formula; space group; case; theory; remark; result
Mo3MnAl2C2; P3m1; (11-20) surface, 5.9 Å film; r²SCAN; -; "DOS within ~0.2 eV of E_F 0.584 states/eV per atom; spin polarization ratio near the Fermi energy 5.45 %; highest spin magnetic moment among all atomic sites 3.336 μB"
YSc4(1 1 0) surface; No. 87; 10.4 Å film; GGA-PBEsol; -; DOS within ~0.2 eV of E_F 1.957 states/eV per atom
W3CrB4; No. 44; -; GGA-PBEsol; -; DOS within ~0.2 eV of E_F 0.434 states/eV per atom
MgZr2Ti(1 1 0) surface; No. 123; 4.3 Å film; r²SCAN; doubtful; DOS within ~0.2 eV of E_F 1.133 states/eV per atom
CoPdNi; No. 12; -; r2SCAN+rVV10; -; "DOS within ~0.2 eV of E_F 0.786 states/eV per atom; spin polarization ratio near the Fermi energy -67.28 %; highest spin magnetic moment among all atomic sites 2.129 μB"
Ta2PtPd4(1 0 0) surface; No. 12; 4.4 Å film; DFT-LDA; doubtful; DOS within ~0.2 eV of E_F 0.663 states/eV per atom
Y2PdGe; Amm2; -; GGA-PBEsol; -; "DOS within ~0.2 eV of E_F 0.523 states/eV per atom; average Fermi velocity 3.257 10⁵ m/s; Hill-averaged shear modulus G_H 38.02 GPa; VRH Young's modulus 99.68 GPa; ν (Hill average) 0.311; aggregate compressional wave velocity V_P 4.547 km/s"
ScSe5; No. 63; freestanding sheet, 2 layers; HSE06+D3(BJ); doubtful; DOS within ~0.2 eV of E_F 0.236 states/eV per atom
MgFe6Ge4; -; thin (0001)-oriented layer, about 13 Å thick (on the ordered crystal's own axes); GGA-PBEsol; -; "DOS within ~0.2 eV of E_F 0.829 states/eV per atom; spin polarization ratio near the Fermi energy -49.18 %; highest spin magnetic moment among all atomic sites 1.934 μB"
SbSe2; R-3m; sheet, 4 layers; rVV10; -; DOS within ~0.2 eV of E_F 0.710 states/eV per atom
Ag2Cu4Al(11-20) surface; No. 160; 6.8 Å film; mBEEF; doubtful; DOS within ~0.2 eV of E_F 0.182 states/eV per atom
diyttrium carbide electride(11-20) surface; No. 166; 8.9 Å film; GGA-PBEsol; -; DOS within ~0.2 eV of E_F 0.985 states/eV per atom
VB; I41/amd; -; MS-PBEl; -; DOS within ~0.2 eV of E_F 0.324 states/eV per atom
MgLaCu2; -; (10-10) film, about 8 Å thick, with Au for the outermost Cu; HSE03; -; DOS within ~0.2 eV of E_F 0.569 states/eV per atom
CaRhSi; No. 129; -; TM; -; DOS within ~0.2 eV of E_F 0.480 states/eV per atom
CaLa4N4(0 0 1) surface; No. 87; 5.3 Å film; r2SCAN+SOC; -; DOS within ~0.2 eV of E_F 0.403 states/eV per atom
Mg3PdAl3Ge2(10-10) surface; No. 189; 17.5 Å film; r2SCAN+rVV10; -; DOS within ~0.2 eV of E_F 0.266 states/eV per atom
SrMgPd2Ga; No. 119; -; GGA-PBEsol; -; "DOS within ~0.2 eV of E_F 0.454 states/eV per atom; Hill-averaged shear modulus G_H 22.47 GPa; VRH Young's modulus 61.14 GPa; C11 96.86 GPa; C12 48.87 GPa; C13 67.07 GPa"
C49 titanium disilicide(1 1 0) surface; -; 17.0 Å film; GGA-PBEsol; -; DOS within ~0.2 eV of E_F 0.365 states/eV per atom
La9Ga4(1 1 0) surface; No. 87; 8.6 Å film; HSE12s; -; DOS within ~0.2 eV of E_F 0.783 states/eV per atom
Zr6Ru5Pd; Immm; (001) surface, 13.8 Å film; GGA-PBEsol; -; DOS within ~0.2 eV of E_F 0.660 states/eV per atom
Mg5NiZn4; P4/mmm; (110) surface, 9.0 Å film; WC; -; DOS within ~0.2 eV of E_F 0.381 states/eV per atom
La2PtPd2; No. 71; -; GGA-PBEsol; -; DOS within ~0.2 eV of E_F 0.560 states/eV per atom
SrCaAg; C2/m; (010) surface, 8.7 Å film; HSE; -; DOS within ~0.2 eV of E_F 0.693 states/eV per atom
TiV5(1 0 0) surface; No. 65; 10.8 Å film; r2SCAN+D3(BJ)-ATM; -; DOS within ~0.2 eV of E_F 1.537 states/eV per atom
zirconium dodecaboride(0 0 1) surface; No. 225; 3.7 Å film; DFT-LDA; -; DOS within ~0.2 eV of E_F 0.487 states/eV per atom
MgZrZn2(1 1 0) surface; No. 225; 16.1 Å film; HSEsol; -; DOS within ~0.2 eV of E_F 0.322 states/eV per atom
TiNb3CN3(11-20) surface; No. 160; 7.7 Å film; GGA-PBEsol; -; DOS within ~0.2 eV of E_F 0.419 states/eV per atom
PdCuZnAl(1 1 0) surface; No. 99; 10.7 Å film; HISS; -; DOS within ~0.2 eV of E_F 0.266 states/eV per atom
Sc2PdSi2; -; thin (100)-oriented layer, about 13 Å thick (on the ordered crystal's own axes), with Lu for the outermost Sc; rev-vdW-DF2; -; DOS within ~0.2 eV of E_F 0.602 states/eV per atom
Sc3BC3; -; thin (110)-oriented layer, about 12 Å thick (on the ordered crystal's own axes); HSEsol+SOC; -; DOS within ~0.2 eV of E_F 0.127 states/eV per atom
LaCoZn; P-62m; (10-10) surface, 12.1 Å film; r2SCAN+rVV10; -; DOS within ~0.2 eV of E_F 0.575 states/eV per atom